Simulation summary

Formula; Space group; Case; Functional; Remark; Result
Cu2LaO4; C2/c; -; spin-polarised G₀W₀@HSE06; -; E(lowest unoccupied d) − E_CBM (G₀W₀/HSE06) 0.00 eV
NbAuMnS4; I222; -; r2SCAN+rVV10; -; volume 23.9 A^3/atom
Mo2PtCuS6; P-3m1; -; r2SCAN+rVV10; the magnetic order is undecided; "maximum on-site magnetic moment 0.34 Bohr magnetons; magnetization 0.00 T; Fermi-level spin polarization magnitude 0.00 %; energy gain of the FM state over the most stable alternative spin configuration -1 meV per magnetic atom"
AgRu2P3; Cmc21; NSP calculation; r2SCAN+rVV10; -; E_form -0.51 eV/atom